InZn3Ca4 (I4/mmm) by r2SCAN+D3(BJ)-ATM => volume 25.0 Å³ per atom
Ga2Pt4Ca3 (C2/m) by DFT-r2SCAN => volume 21.0 Å³ per atom
Sc2InAlN4 (P4/mmm) by DFT-PBEsol => volume 11.0 Å³ per atom
PtPu (Cmcm) by DFT-PBEsol => volume 21.7 Å³ per atom
VAlF5 (Immm) by DFT-HSE06 => volume 12.0 Å³ per atom
LaGa2Ge2 (P-3m1) by PET-OMat-S (machine-learned potential) => volume 23.4 Å³ per atom
Sn4Si9C (Cm) by PET-OMat-S (machine-learned potential) => volume 22.0 Å³ per atom
Hf5TiMo2N8 (P2/m) by DFT-PBEsol => volume 10.7 Å³ per atom
PbCuLuSe3 (Cmcm) by DFT-PBEsol => volume 22.6 Å³ per atom
V2Se3SH2 (Pm) by r2SCAN+D3(BJ) => volume 14.5 Å³ per atom
GaPt2Zr2 (C2/c) by DFT-PBEsol => volume 17.6 Å³ per atom
ordered Nb3Te0.5S0.5 (Pm-3) by DFT-HSE06 => volume 16.9 Å³ per atom
YbGdCu4 (I-4m2) by DFT-r2SCAN => volume 16.4 Å³ per atom
Ti2STe3 (Pm) by r2SCAN+rVV10 => volume 25.8 Å³ per atom
ordered Ba0.5Ca0.5As (P-62m) by DFT-r2SCAN => volume 31.5 Å³ per atom
Sn4Ag6Ca3Si2 (C2/m) by DFT-HSE06 => volume 22.9 Å³ per atom
K3CrH6 (Fm-3m) by DFT-HSE06 => volume 15.4 Å³ per atom
SbAsSSe2 (Cm) by rev-vdW-DF2 => volume 24.4 Å³ per atom
Nb2TaGe6 (C222) by DFT-PBEsol => volume 15.8 Å³ per atom
CuNb2 (I4/mcm) by CHGNet 0.3.0 (machine-learned potential) => volume 16.2 Å³ per atom
CuAg9 (P2/m) by DFT-HSE06 => volume 17.2 Å³ per atom
InPt4Sc3 (R-3m) by PET-OMat-S (machine-learned potential) => volume 18.1 Å³ per atom
Sn2AgCu3S4Se2 (P1) by DFT-r2SCAN => volume 22.1 Å³ per atom
Ni3CoFe12 (Pm-3m) by DFT-PBEsol => volume 11.1 Å³ per atom